Computed values

Calculations on a Cl atom (in Cl2MoO2; bonded to Mo; accepting an H bond from O; one of 2 alike) of reacted MoO2Cl2 (inserted into a surface Si-Si bond) on Si(100)(2×1) with 0.5 ML OH and 0.5 ML H paired on each dimer, with OH confined to one side of the row (surface coverage 0.85 nm⁻²) with r²SCAN ΔSCF on r²SCAN+rVV10 geometries (remark: its lab check passed, but had no case like this; other products may be lower; less sure, as electrons probably drifted into a level that the hole pulls down) yield a core-level Cl 2p3/2 binding energy (from the vacuum level of the adsorbate-free surface, calibrated to one measured line) of 202.87 eV. With r²SCAN ΔSCF on r²SCAN+rVV10 geometries, we obtain for a Cl atom (in Cl3Hf; bonded to Hf; accepting an H bond from O; Cl-Hf 2.44 Å) of the adsorbed product of the step O-H* + HfCl4 → O-HfCl3* + HCl on α-Al2O3 (0001) (hydroxylated, bridging OH: 15.3 nm⁻²) (surface coverage 0.73 nm⁻²) (remark: its lab check passed, but had no case like this; the product may have lower forms) a core-level Cl 2p3/2 binding energy (from the vacuum level of the adsorbate-free surface, calibrated to one measured line) of 202.45 eV. Calculations on a Cl atom (bonded to Al, and to Ru of the surface) of intact adsorbed AlMe2Cl on bare Ru(0001) (coverage 0.99 per nm²) with PBEsol ΔSCF on r²SCAN+rVV10 geometries (remark: its lab check passed, but had no case like this; at best metastable, as a reacted form is lower) yield a core-level Cl 2p3/2 binding energy (from the Fermi level, calibrated to one measured line) of 198.96 eV. Calculations on a Cl atom (in ClH2Si; bonded to Si; accepting an H bond from O) of the adsorbed product of the step O-SiMe3* + SiH2Cl2 → O-SiH2Cl* + SiMe3Cl (earlier: SiMe3(NMe2) binds at O-H and loses NMe2 as HNMe2) on α-cristobalite SiO2(101) with 4.9 single silanols per nm² (coverage 0.61 per nm²) with PBEsol ΔSCF on r²SCAN+rVV10 geometries (remark: its lab check passed, but had no case like this; the product may have lower forms) yield a core-level Cl 2p3/2 binding energy (from the vacuum level of the adsorbate-free surface, calibrated to one measured line) of 205.92 eV.